Calculated properties

- TaWN (P3m1): GGA-PBEsol K<sub>0</sub> 316 GPa
- PbCdSe<sub>2</sub> (R-3m): PET-OMAD-S (machine-learned potential) K<sub>0</sub> 57 GPa
- CdSnF<sub>6</sub> (R-3): GGA-PBEsol K<sub>0</sub> 15 GPa
- ordered Sc<sub>0.5</sub>Al<sub>0.5</sub>N (P4/mmm): PET-OMAD-S (machine-learned potential) K<sub>0</sub> 207 GPa